First-principles data

| Compound | Space group | Case | Theory | Remark | Result |
|---|---|---|---|---|---|
| non-crystalline In<sub>2</sub>O<sub>3</sub> | - | O vacancy with one H 3.3 Å away (charge 0; as H on metal; the missing O was bonded to 3 In; the metals nearest to the vacant site are In at 1.6 Å, In at 2.1 Å, In at 2.4 Å, In at 3.1 Å and In at 3.8 Å) | HSE06 | not checked against measurements; a learned potential made the glass | energy relative to the average of the states with one more and one fewer electron (positive means this form is never stable) 2.58 eV |
| glassy GeSe | - | one H2 molecule, energetically preferred site in one glass model, centered 2.78 Å from the nearest atom of the unperturbed network, closest approach H–Se at 2.73 Å, guest at rest | r2SCAN+rVV10 | a learned potential made the glass | rigid-host harmonic ω<sub>max</sub> of the guest 4230 1/cm; 2nd highest harmonic eigenfrequency of the guest with the glass immobilised 450 1/cm; guest harm. vib. freq. (3rd highest, glass fixed) 400 1/cm; 4th highest harmonic frequency from the guest-only partial Hessian 360 1/cm; 5th highest harmonic frequency from the guest-only partial Hessian 220 1/cm; 6th highest harmonic frequency from the guest-only partial Hessian 170 1/cm |
| hydroxylated monoclinic HfO2(-111), with 2.3 terminal OH and 2.3 bridging OH per nm² | - | band of the bend of OH bonded to two Hf (the higher in wavenumber of 2 such; 2 modes per cell) at the reacting site before the step O-H* + ZrCl4 → O-ZrCl3* + HCl, 1.3 nm² cell | rev-vdW-DF2 | such values missed their lab check in r2SCAN+rVV10 | intensity-weighted average harmonic wavenumber 1075 1/cm |
| baddeleyite (ZrO<sub>2</sub>) | - | Mg<sub>Zr</sub> center, total magnetic moment 2 μB for q = +2 and 1 μB for q = +1 | HISS | the same atoms are lower as another defect | configuration coordinate displacement ΔQ for the +2/+1 transition 2.79 amu^½ Å; maximum atomic displacement between charge states +2 and +1 0.17 angstrom |
| initially bare GaAs(110), after adsorbing 2.2 O per nm² | - | removal of one surface atom as AsO(g), 1.35 nm² cell | rev-vdW-DF2//r2SCAN+rVV10 | not checked against measurements; a rebuilt layer, which a real surface needn't reach; an upper bound | E<sub>removal</sub> (easiest site found, any ligands from the surface) 4.33 eV |
| wurtzite GaN | P6<sub>3</sub>mc | W<sub>Ga</sub> center, charge +1, spin 1, about C3v symmetry, nucleus: N with 1 W at 1.98 Å and 3 Ga at 1.98 to 1.99 Å, 1.98 Å from the atom with the most spin, mean of 3 alike | r2SCAN on HSE06 geometries | in a test radical the isotropic part was over 25% off the all-electron value | a<sub>iso</sub>(¹⁴N) -0.28 MHz; ¹⁴N dipolar HFCC A<sub>dip</sub> (A∥ = A<sub>iso</sub> + 2A_dip) 0.67 MHz |
| protonolysis reaction Ti(CH<sub>3</sub>)Cl<sub>3</sub>(g) + HI(g) → Ti(CH<sub>3</sub>)Cl<sub>2</sub>I(g) + HCl(g) | - | - | ωB97M-V//ωB97X-D3(BJ) | - | Eckart tunnelling factor κ at 100 °C for the highest TS 1.2; Eckart tunnelling factor κ at 200 °C for the highest TS 1.1; Eckart tunnelling factor κ at 300 °C for the highest TS 1.1; Eckart tunnelling factor κ at 400 °C for the highest TS 1.1 |
| HF<sub>2</sub>⁻-mediated breaking of the Si–H bond of SiH<sub>2</sub>(NH<sub>2</sub>)–H in water (cluster model for H-rich nitride or polysilazane) | - | 3 additional explicit water molecules, 1 M etchant, associative mechanism | LC-ωPBE-D3(BJ)/SMD//B3LYP-D4 | this method missed its lab check | ΔG<sub>RC</sub> relative to isolated reactants (T = 25 °C) 29.4 kJ/mol; Gibbs energy of activation Δ‡G for TS1 measured from the isolated reactants (formation of the Si-F bond, 25 °C) 39.6 kJ/mol; Gibbs free energy of the first intermediate (adduct) relative to the separated reactants at 25 °C -29.8 kJ/mol; G<sub>rel</sub>(TS2) at 25 °C (Si–F bond making, isolated reactants = 0) 10.6 kJ/mol; ΔG(separated reactants → adduct Int2) at 25 °C -7.9 kJ/mol; ΔG(TS3, Si–H cleavage) vs. separated reactants at 25 °C 44.0 kJ/mol |
| amorphous In-Ga-O with In:Ga = 3:1 | - | H atom (neighbours Ga at 1.68 Å (which has 4 O), In at 1.88 Å (4 O); nearest O at 2.43 and 2.44 Å) at an O vacancy with one H 3.4 Å away (charge 0; as H on metal; the missing O was bonded to 2 In and 1 Ga; the metals nearest to the vacant site are In at 2.0 Å, In at 2.1 Å, In at 3.4 Å, In at 3.5 Å and In at 3.7 Å) | LAK on r2SCAN geometries | a learned potential made the glass; this form is never the stable one in HSE06 | s contribution to the local spin moment in the PAW sphere 0.003 electrons |
| bare θ-TaN(0001), ending in Ta | - | ordered monolayer of the carboxylic acid C13H26O2 (R-COOH → RCOO* + ½ H2, R = dodecyl), 5.38 molecules per nm², 2 per cell | r2SCAN+rVV10 on rev-vdW-DF2 geometries | not checked against measurements; the uncoated surface has a lower, rebuilt form; a carboxylate has bent over, and binds through its carbon too | monolayer formation energy per molecule from the uncoated substrate and the vapor (negative values favorable) -3.87 eV |
| Mo_6 cluster on a 1T-SnS<sub>2</sub> monolayer | - | minimum-energy configuration found, non-reacted with the surface | PBEsol | the same calculation in r2SCAN+rVV10 missed its lab check; rests on an intact structure that is metastable against reacting with the surface; the program warned about an electronic state | E<sub>b</sub> = [n E<sub>adatom</sub>/slab − E<sub>cluster</sub>/slab − (n − 1) E<sub>slab</sub>]/n -0.47 eV |
| bimolecular oxidative-addition reaction between Pt(CH<sub>2</sub>CHCH<sub>2</sub>)<sub>2</sub>(g) and H<sub>2</sub>O(g) producing PtH(CH<sub>2</sub>CHCH<sub>2</sub>)<sub>2</sub>(OH)(g) | - | - | ωB97M-V//ωB97X-D3(BJ) | this method missed its lab check on transition metals' reaction enthalpies; the path may end in a higher isomer of the product | reaction enthalpy ΔH<sub>r</sub> (298 K) 122.9 kJ/mol; Gibbs free energy of reaction at 100 °C and 1 bar 179.9 kJ/mol; Gibbs free energy of reaction at 200 °C and 1 bar 195.1 kJ/mol; Gibbs free energy of reaction at 300 °C and 1 bar 210.2 kJ/mol; Gibbs free energy of reaction at 400 °C and 1 bar 225.1 kJ/mol |